Calculated properties

With r2SCAN+rVV10, we obtain for an isolated Hf adatom on Ru(0001) (remark: this method missed its lab check on metal adatoms) an adatom adsorption energy, E_ads = E(slab+atom) − E(slab) − E(atom) of -7.511 eV.
Calculations on an isolated Co adatom on Mo(110) whose top layer contains Si at a fraction of 1/4 with RPBE (remark: the same calculation in r2SCAN+rVV10 missed its lab check on metal adatoms; functionals disagree on its spin; the added element's arrangement is assumed) yield an adatom adsorption energy, E_ads = E(slab+atom) − E(slab) − E(atom) of -3.796 eV.